We ran r²SCAN+D3(BJ) on the (001) surface of LiLuS2 (I41/amd) (8.1 Å film) and found that its γ_surf is 0.78 J/m².
We ran SevenNet-0 (machine-learned potential) on the W5Nb2 (0001) surface (R-3m, no. 166) (12.9 Å film) and found that its γ_surf is 4.32 J/m².